With DFT-PBEsol, we obtain for a single Mo adatom on the Cu_0.75Ag_0.25 top layer of Cu(111) (remark: not checked against measurements; the added element's arrangement is assumed) an E$_{d}$ (hopping, easiest direction) of 0.398 eV.
With r2SCAN+rVV10, we obtain for a single Co adatom on the Ru_0.75Ni_0.25 top layer of Ru(0001) (remark: not checked against measurements; the added element's arrangement is assumed) an E$_{d}$ (hopping, easiest direction) of 0.228 eV.